Within harmonic transition-state theory on r2SCAN+rVV10//rev-vdW-DF2, the reaction Ru(cymene)(tmm)* → Ru(CH2C(CH)CH2)(cymene)* + H* on Ru(0001) precovered with 7.5 CO per nm² (1.59 nm² cell, cymene: p-cymene, tmm: trimethylenemethane) (remark: the same calculation in rev-vdW-DF2 missed its lab check on clean surfaces' barriers; a lower path may have been missed; may be too fast, as any rise to the separated fragments isn't counted) is found to have a log10 of the rate constant of the forward reaction in s⁻¹ at 200 °C of 10.7, a log10 of the rate constant of the forward reaction in s⁻¹ at 300 °C of 11.1 and a log10 of the rate constant of the forward reaction in s⁻¹ at 400 °C of 11.4.